Computed values

Task: estimate the r2SCAN meta-GGA result for Cs2S2O6 (P63mc).
Answer: magnetic moment per atom 0.0 μB per atom

Task: estimate the GGA-PBEsol result for ZrNi4Ru (F-43m).
Answer: magnetic moment per atom 0.3 μB per atom

Q: What does r2SCAN meta-GGA give for tetragonal Li₂ICl (P4̄m2)?
A: The magnetic moment per atom is 0.0 μB per atom.

Q: What does r2SCAN meta-GGA give for MgAg2Sn (Fm-3m)?
A: The magnetic moment per atom is 0.0 μB per atom.

Task: estimate the r²SCAN+rVV10 result for (NH4)2S4 (C2).
Answer: magnetic moment per atom 0.0 μB per atom

Q: What does r2SCAN meta-GGA give for monoclinic WMnCuO₆ (P2₁)?
A: The magnetic moment per atom is 0.0 μB per atom.

Task: estimate the r²SCAN+rVV10 result for monoclinic SnPbTl₂Se₄ (C2).
Answer: magnetic moment per atom 0.0 μB per atom

Q: What does r2SCAN meta-GGA give for CaB8O7N4 (P1)?
A: The magnetic moment per atom is 0.0 μB per atom.